Simulation summary

substitutional Mg_Hf in the TiN(001)-electrode/a-HfO2/TiN(001)-electrode stack, distance to the outermost electrode plane 2.4 Å, interface 1, neighbours: 1 N, 5 O, sheet density 8.6×10¹³ cm⁻²
functional: GGA-PBEsol
remark: one site in one model
number of electrons the electrode gains from the defect, from Bader analysis: -0.81
Bader charge of the Mg atom: 1.74 e

Ti on Hf's site in a stack of monoclinic HfO2(010) between Mo(110) electrodes, 2.6 Å from the electrode's outer plane at interface 1, at a site bonded to 1 Mo + 5 O, 9.4×10¹³ per cm²
functional: LAK
remark: one site in one model
number of electrons the electrode gains from the defect, from Bader analysis: -0.19
Bader charge of the Ti atom: 2.03 e